ωB97M-V/SMD//B3LYP-D4 gives the aqueous cleavage of the In-O bond of In(OH)2(H2O)-OZn(OH)(H2O)2 (a cluster model of an oxide of In, Ga, Zn or Sn, such as IGZO or ITO) by H2O2 (keeping its O-O bond) (with 3 extra explicit water molecules and 1 M etchant, route where the new group first attaches to the metal) (remark: this method missed its lab check; includes the metal's uptake of water; the metal may hold too few waters; forms with a further bridge, which can be much lower, were left out) a Gibbs energy ΔG at 25 °C of the third intermediate referenced to the separated reactants (uncleaved bond, new ligand other than water at the metal centre) of 23.3 kJ/mol, a ΔG(TS4) vs. separated reactants (In–O cleavage, 25 °C) of 37.5 kJ/mol and a G(product complex) − G(separated reactants) at 25 °C of 21.5 kJ/mol. r²SCAN-D4/SMD//B3LYP-D4 predicts that the rupture of the Si–N bond of SiF3-NHSiH3 (a model cluster for silicon nitride) by a water molecule with the aid of the F⁻ anion in aqueous solution (3 added explicit waters, c(etchant) = 1 mol/L, along the associative path) (remark: this method missed its lab check) has a free energy of adduct intermediate IM3 with respect to the isolated reactants at 25 °C of -57.3 kJ/mol, a ΔG(TS4) vs. separated reactants (Si–F cleavage, 25 °C) of 8.6 kJ/mol, a ΔG(separated reactants → adduct Int4) at 25 °C of -25.6 kJ/mol, a Gibbs energy of the fifth transition state relative to the separated reactants (Si-O forms, 25 °C) of -2.8 kJ/mol, a ΔG of the fifth intermediate (adduct) vs. separated reactants at 25 °C of -27.5 kJ/mol and a Gibbs energy of the sixth transition state relative to the separated reactants (Si-N breaks and H transfer, 25 °C) of -19.1 kJ/mol.